H-terminated Si(111) (one H per surface Si atom), etch step (*Si)GeH2Cl + HF(g) → *SiH + GeH2ClF(g) (HF breaking the last Ge-Si back bond), lateral cell size: 1.15 nm² / r2SCAN+rVV10 (remark: this method missed its lab check on barriers) / activation barrier relative to the adsorbed reactants 2.01 eV / ΔE$_{TS}$ vs. isolated reactants 1.69 eV / E$_a$,rev (from adsorbed products) 1.91 eV
(-111)-oriented monoclinic HfO$_2$ after surface hydroxylation (2.3 × 10¹⁴ terminal and 2.3 × 10¹⁴ bridging OH groups/cm²), C atom (in CO2; bonded to 2 O, and to O of the surface) of reacted CO2 (turned into CHO3 (with OH from the slab, on Hf)), surface coverage 0.76 nm⁻² / PBEsol ΔSCF on r2SCAN+rVV10 geometries (remark: not checked against measurements; other products may be lower; less sure, as electrons probably drifted into a level that the hole pulls down) / C 1s core-level shift with respect to C bound to 2 O atoms in gaseous CO$_2$ -2.30 eV
Ir/Ir(111), single adatom at a B-type step with alternating Ir and In edge atoms / RPBE (remark: the same calculation in r2SCAN+rVV10 missed its lab check on metal adatoms; the adatom is metastable, as it's lower once it enters or rearranges the surface; the added element's arrangement is assumed) / step-foot adsorption energy, E$_{ads}$ = E(slab+atom) − E(slab) − E(atom) -5.568 eV
zinc-blende GaAs (F-43m), interstitial W, charge 0 / r²SCAN / Ga Bader charge (mean of 4 atoms, 2.6 Å from defect centre) 0.60 e / As Bader charge (mean of 6 atoms, 2.9 Å from defect centre) -0.72 e / Ga Bader charge (mean of 5 atoms, 4.7 Å from defect centre) 0.67 e / As Bader charge (mean of 4 atoms, 5.0 Å from defect centre) -0.63 e
corundum (Al$_2$O$_3$), P$_\text{O}$, spin state with total moment 1 μB for defect charge +2 and 0 μB for defect charge +1, metastable form of the defect at charge +1 / HISS (remark: one charge is never the lowest (negative U)) / mass-weighted atomic displacement between the relaxed +2 and +1 charge states 2.29 amu^½ Å / peak atomic displacement for the +2/+1 charge-state pair 0.24 angstrom
Nb$_2$OsB$_2$ (P4/mnc), crystal structure from r2SCAN / GGA-PBEsol / ρ₀λ product along a (constant mean free path approximation) 17.6 ×10⁻¹⁶ Ω m² / c-axis ρ₀λ figure of merit in the constant-mean-free-path approximation 16.7 ×10⁻¹⁶ Ω m² / resistivity × mean free path (constant MFP, based on direction-averaged conductivity) 17.3 ×10⁻¹⁶ Ω m²
gas-phase dissociative ionization e⁻ + HfCp2 → HfCp + Cp⁺ + 2 e⁻ / ωB97M-V//ωB97X-D3(BJ) (remark: not checked against measurements; a ground state's spin is unsure) / thermochemical threshold at 0 K 12.83 eV
single gas-phase pair of neutral Mo and Rh atoms, state: lowest found, energy reference: free atoms / scalar-relativistic Hartree-Fock (remark: not checked against measurements) / interaction energy at a separation of 1.3 Å 43.79 eV / interaction energy at a separation of 1.4 Å 27.33 eV / interaction energy at a separation of 1.5 Å 17.48 eV / interaction energy at a separation of 1.6 Å 11.73 eV / interaction energy at a separation of 1.8 Å 6.107 eV / interaction energy at a separation of 2 Å 3.478 eV
TiTaN2 (I41/amd), Cu migration by the vacancy mechanism, an ordered alloy, on N's site, paired with a vacancy of N / PBEsol on r2SCAN geometries (remark: the same calculation in r2SCAN missed its lab check; diffusion in real samples may be far faster) / activation energy of diffusion with equilibrium vacancies, referenced to N$_2$ 4.58 eV
a-In–Ga–Zn–O with cation ratio In:Ga:Zn = 3:2:1, Ga atom (bonded to 4 O; 2.84 Å from the defect) at an O vacancy (charge +2; the missing O was bonded to 2 In, 1 Ga and 1 Zn; nearest metals Zn at 2.5 Å, In at 2.8 Å, Ga at 2.8 Å, In at 3.3 Å and In at 3.5 Å) / HSE06 on r2SCAN geometries (remark: such values missed their lab check; a learned potential made the glass; includes a lasting rearrangement of the glass; the sign means little, as η is near 1) / C_Q (e²qQ/h) of ⁷¹Ga 34.4 MHz
bare (0001) face of ruthenium, tricarbonyl(trimethylenemethane)ruthenium adsorbed on a full inhibitor layer of HCOOH (bound by HCOOH → CHO2* + ½ H2; 7.6 per nm²), less one molecule per cell,, 10 Pa gas pressure, 1.57 nm² cell / transition-state theory on r2SCAN+rVV10 (remark: not checked against measurements; the inhibitors move aside, over an unknown barrier; with estimated vibrations) / common logarithm of the fraction of sites occupied by the intact molecule at equilibrium at 250 °C, disregarding reactions -5.7
amorphous In-Ga-Zn oxide (In:Ga:Zn = 5:1:6), In atom (bonded to 5 O; 2.72 Å from the defect) at interstitial H (charge +1; as a hydroxyl; nearest metals Zn at 2.5 Å, In at 2.6 Å, In at 2.7 Å, In at 3.1 Å and Ga at 3.2 Å) / r²SCAN (remark: not checked against measurements; a learned potential made the glass; without the cell's charged background, about 0.2 eV higher per unit of positive charge; with the core hole its sign may differ) / In 1s binding energy shift without final-state effects, relative to the In average in the defect-free film -0.14 eV / initial-state In 1s core-level shift (CLS) from the same atom's binding energy in the pristine structure 0.28 eV
sandwich of non-crystalline Al$_2$O$_3$ between molybdenum (110) slabs enriched in oxygen by 6.2 atoms per nm², O atom (bonded to 1 Al at 1.88 Å and 3 Mo at 2.06 to 2.17 Å; 1.2 Å outside the electrode's outer plane) in a stack / r2SCAN ΔSCF (remark: atoms' shifts narrowly missed their lab check; one small model of the interface; the stack has a lower, rebuilt form; the shift's zero is unsure by a few tenths of an eV) / O 1s peak shift toward higher binding energy from the average position in a-Al$_2$O$_3$ at 3 to 5.5 Å from the metal surface -1.04 eV
gas-phase reaction Mo(CO)5 + Si(OH)(OSiH3)3 → MoH(OSi(OSiH3)3)(CO)5, second reactant: a molecular model of a lone silanol; surface modeled: silica / r2SCAN-D4//ωB97X-D3(BJ) (remark: not checked against measurements; the product's new H bridges the metal and a ligand's carbon) / enthalpy change from reactants to products at 298 K 10.3 kJ/mol
HCOOH* dissociation to CHOH* + O* on O/Mo(110) with an initial coverage of 6.2 O atoms/nm², periodic surface cell of 1.12 square nanometres / optB88-vdW//rev-vdW-DF2 (remark: the same calculation in rev-vdW-DF2 missed its lab check on clean surfaces' barriers; the barrier may be too high, as the path starts above the reactants' lowest state; any barrier to entering the layer is left out) / transition-state energy referenced to the vapor-phase reactant -0.84 eV
single gas-phase pair of neutral B and K atoms, lowest state found, a positive value means K is the positive end of the dipole / scalar-relativistic r2SCAN / dipole moment μ at an interatomic distance of 0.3 Å -4.88 D / dipole moment μ at an interatomic distance of 0.35 Å -4.70 D / dipole moment μ at an interatomic distance of 0.4 Å -4.54 D / dipole moment μ at an interatomic distance of 0.45 Å -4.39 D / dipole moment μ at an interatomic distance of 0.5 Å -4.26 D / dipole moment μ at an interatomic distance of 0.6 Å 2.49 D
β-Si3N4(0001) with 6.0 OH and 6.0 NH per nm², reaction Ru(tmm)(CO)3 → Ru(tmm)(CO)2* + CO (Ru(tmm)(CO)3 = tricarbonyl(trimethylenemethane)ruthenium) at a full inhibitor layer of (dimethylamino)trimethylsilane (bound by SiMe3(NMe2) + H* → SiC3H9* + C2H7N; 2.0 per nm²), 1.50 nm² cell / rev-vdW-DF2//r2SCAN+rVV10 (remark: not checked against measurements; a higher saddle may lie on the way; an unconfirmed saddle; the slab has a lower form) / saddle-point energy relative to the isolated reactants 2.81 eV / activation energy from the adsorbed state 3.17 eV / inhibitor-induced shift in transition-state energy (inhibited minus uninhibited surface, each at its best site) 1.58 eV
regular O atom near the interface of amorphous Al2O3 on β-Ga2O3(-201), 3.4 Å into the amorphous Al2O3 from interface 2, total charge +1, reaction: O-H → H on another O, sought towards the channel's middle / HSE (remark: one path at one site in one model; the products have a lower arrangement; not checked against measurements) / energy of the transition state relative to the final state 0.37 eV / total-energy change from initial to final state 0.20 eV
a-In-Zn-O (cation ratio In:Zn = 1:5), O atom (bonded to 1 In and 3 Zn; 3.56 Å from the defect) at an O vacancy holding one H (charge +1; as H on metal; the missing O was bonded to 4 Zn; nearest metals Zn at 1.9 Å, Zn at 2.0 Å, Zn at 2.0 Å, Zn at 2.8 Å and Zn at 3.1 Å) / r²SCAN (remark: not checked against measurements; a learned potential made the glass; without the cell's charged background, about 0.2 eV higher per unit of positive charge; with the core hole its sign may differ) / O 1s binding energy shift without final-state effects, relative to the O average in the defect-free film -0.08 eV / initial-state O 1s core-level shift (CLS) from the same atom's binding energy in the pristine structure 0.03 eV
tetragonal (P42/nmc) phase of Hf$_{0.5}$Zr$_{0.5}$O$_2$ doped with Ca on 3.12% of cation sites, with 1.56% of the O sites vacant for charge compensation, coherent with the (001) plane of the polar phase at -1% biaxial strain, in its own most stable orientation, one SQS supercell (Zr$_{16}$Hf$_{15}$CaO$_{63}$) / GGA-PBEsol (remark: the same calculation in r2SCAN+rVV10 missed its lab check) / direction-averaged clamped-strain static permittivity 52.3 / static κ normal to the film at fixed strain, in-plane fourfold axis 71.1 / smallest principal component of the clamped static dielectric tensor 20.3 / intermediate principal static dielectric constant (strain-clamped) 65.3 / largest principal static dielectric constant at fixed strain 71.4
an interstitial O2 molecule in amorphous In-Ga-Zn oxide (In:Ga:Zn = 3:1:1), at a site beside a void where it rests at charge 0 as a triplet O2 molecule, with O bonded to no metal, and O bonded to no metal, Fermi level at the conduction band minimum, against O2 gas / r²SCAN (remark: a learned potential made the glass; not checked against measurements, and a related check on crystals missed; without dispersion; one site in one model) / formation energy in charge state -2 0.31 eV
iPrOH adsorbed on hydroxylated anatase TiO2(001), with 4.7 terminal OH per nm², adsorbed without dissociation, 0.78/nm² / rev-vdW-DF2//r2SCAN+rVV10 (remark: not checked against measurements; the real surface's reconstruction is left out) / electronic adsorption energy ΔE$_{ads}$, exothermic negative -0.76 eV
O interstitial in an o-phase Hf$_{0.5}$Zr$_{0.5}$O$_2$ MIM capacitor (W(001) electrodes), 1.6 Å from the outermost electrode layer at interface 2, areal density 7.5×10¹³ cm⁻² / GGA-PBEsol (remark: one site in one model; not checked against measurements) / defect formation energy at the electrode Fermi level, referenced to O$_2$ molecules -4.84 eV
Si$_{32}$P$_4$O$_{74}$ model of phosphosilicate glass with one phosphorus atom per eight silicon atoms, one Xe atom, in the ring of 8 Si and 8 O forming one cell's limiting constriction, whose centre lies 1.81 Å from the nearest atom of the undistorted network, shortest contact 2.74 Å for Xe···O / rev-vdW-DF2 on r2SCAN+rVV10 geometries (remark: not checked against measurements; the glass is a bond-switching model) / permeation barrier (highest point on the lowest-barrier path through the glass, relative to the free gas) 2.53 eV / percolation barrier for diffusion through the glass, measured from the deepest site 2.65 eV
the reaction Cu(acac)2(g) + 2 [AlI3]2(g) + 4 H2(g) → CuAl2(s) + 2 Al(acac)I2(g) + 8 HI(g), acac: acetylacetonate / optB88-vdW//rev-vdW-DF2 (remark: this method missed its lab check, putting depositions too far uphill) / electronic reaction energy ΔE$_r$ 3.90 eV / ΔG at 200 °C with each gas at 1 bar 1.52 eV / ΔG at 300 °C with each gas at 1 bar 1.08 eV / ΔG at 400 °C with each gas at 1 bar 0.65 eV
SiGe (F-43m) with In on 0.926% of the Si sites (2.2×10²⁰ cm⁻³), ordered alloy, periodic array of neutral dopants, at the undoped r2SCAN lattice, no spin-orbit coupling / r²SCAN (remark: not checked against measurements) / shift of the valence band maximum on doping, referenced to the host atomic cores 0.063 eV / Bloch character retained by the valence band edge 92 % / proportion of the VBM wavefunction residing on In 2.5 % / shift of the conduction band minimum on doping, referenced to the host atomic cores 0.016 eV / unfolded spectral weight of the conduction band minimum 99 % / fraction of the conduction band edge state on indium 0.3 %
(101) face of alpha-cristobalite SiO$_2$ carrying 4.9 hydroxyls per square nanometre as single silanols, O atom (in C4H11O3Si; bonded to H and Si; accepting an H bond from O) of the adsorbed product of the step O-Si(OEt)3* + H2O → O-Si(OH)(OEt)2* + EtOH (earlier: Si(OEt)4 binds at O-H and loses OEt as EtOH), surface coverage 0.61 nm⁻² / r2SCAN on r2SCAN+rVV10 geometries (remark: the product may have lower forms) / Bader charge on O in the ground state -1.49 e / Q$_{Bader}$ of O (final state, incl. core-hole charge) -0.90 e / adsorbate Bader electron gain in the core-hole state (overstates charge transfer) 0.12
a-InGaZnO$_4$ (cooling rate 3 K/ps), Ga atom (bonded to 4 O at 1.83 to 1.88 Å), pristine structure from quench run 5 / r2SCAN with semicore states (remark: such values missed their lab check; a learned potential made the glass) / C_Q (e²qQ/h) of ⁷¹Ga 13.5 MHz
aqueous species Hf(OH)$_5$(H$_2$O)⁻, singlet with an octahedral ligand arrangement / B3LYP-D4/C-PCM with 12 explicit outer waters / mean Hf–O(hydroxido) bond length 2.091 angstrom / average hafnium–water bond length 2.339 angstrom / mean number of H-bonds donated by the solute to the outer waters 5.7 / avg. no. of H-bonds accepted from outer H₂O 8.3
amorphous Ga2O3, O atom (bonded to 3 Ga; 2.64 Å from the defect) at interstitial H (charge +1; as a hydroxyl; nearest metals Ga at 2.4 Å, Ga at 2.4 Å, Ga at 2.7 Å, Ga at 2.7 Å and Ga at 2.7 Å) / HSE06 on r2SCAN geometries (remark: such values missed their lab check; a learned potential made the glass) / ¹⁷O quadrupole coupling constant (C_Q) 5.00 MHz
BN (F-43m), B on N's site, in its lowest form at each charge / HSE (remark: not checked against measurements) / relaxation volume in charge state -2 with the Fermi level at the valence band maximum 5.6 Å³ / relaxation volume of the defect with charge -2, electron chemical potential at the CBM 4.5 Å³ / change in formation energy per unit tensile biaxial strain in the (001) plane for charge state -2 with the Fermi level at the valence band maximum -219 meV/% / dE^f/dε under [110] uniaxial tension, charge state -2, E$_F$ = E$_V$ -111 meV/%
oxygen-deficient m-Hf$_{0.5}$Zr$_{0.5}$O$_2$, S.G. P21/c, 3.12% of the oxygen sublattice vacant without charge compensation, coherent with the (001) plane of the polar phase at +2% biaxial strain, in its own most stable orientation, one SQS supercell (Hf$_{16}$Zr$_{16}$O$_{62}$) / r²SCAN (remark: not checked against measurements) / smallest of the three pseudocubic lattice parameters 5.141 angstrom / pseudocubic lattice parameter b$_{pc}$, with a$_{pc}$ ≤ b$_{pc}$ ≤ c$_{pc}$ 5.154 angstrom / max(a$_{pc}$, b$_{pc}$, c$_{pc}$) 5.366 angstrom